Simulation summary

Crystal, System, Method, Remark, Result
bare amorphous InGaZnO4 substrate, "Mo atom (bonded to 6 C) of intact adsorbed Mo(CO)6, areal coverage of 0.86 per square nanometer", HSE06 ΔSCF on r2SCAN+rVV10 geometries, "its lab check passed, but had no case like this; one small patch, and a learned potential made the glass; its calibration, in a metal, may not carry over; less sure for a transition metal in a compound", "core-level Mo 3d5/2 binding energy (from the vacuum level of the adsorbate-free surface, calibrated to one measured line) 234.74 eV"
"methylated amorphous SiO2 (a model of SiOCH), with 2.8 Si-CH3 and 1.4 OH per nm²", "reaction Co(CO)3(NO) → Co(CO)2(NO)* + CO, 1.45 nm² cell", ωB97M-V//r2SCAN+rVV10, not checked against measurements; its electronic state is in doubt; one patch of a glass that a learned potential made; the slab may have a lower form, reaction energy (from the separated reactants to the adsorbed products) 0.29 eV; reaction energy (from the separated reactants to the separated products) 0.64 eV; desorption energy of the gaseous product 0.35 eV